Computed values

Task: estimate the HSE06 result for an In dopant on a Mg site in SnMgPAs (space group I2_12_12_1) (1 of 10 replaced).
Answer: calculated widest gap near the Fermi level 1.430 eV and calculated gap between filled and empty levels 0.000 eV